Calculated properties

## Zr₆CN₂ in No. 136
DFT (r2SCAN) results
volume: 16 Å³ per atom

## antiperovskite Cu₃ZnN
DFT (r2SCAN) results
volume: 12 Å³ per atom